Ta3MoC2 [No. 156] | PBEsol | electron-phonon resistivity at 300 K: 17.0 μΩ·cm
fluorite-type platinum dialuminide, at 4.5 GPa | r2SCAN | electron-phonon resistivity at 300 K: 6.6 μΩ·cm